Simulation summary

compound & space group & case & method & remark & true stress at the onset of the first instability (soft phonon mode) [GPa] & engineering strain at which the crystal first becomes unstable in tension [%] \\
\hline
Rh & Fm-3m, no. 225 & under a constant hydrostatic pressure of 8 GPa, in tension along [111], other stresses relaxed, stress and strain counted from the hydrostatic state & r²SCAN & not checked against measurements; run without spin, though a magnetic state lies lower at the highest stress; approximate; only a few wavevectors were tested & 35.1 & 9.4 \\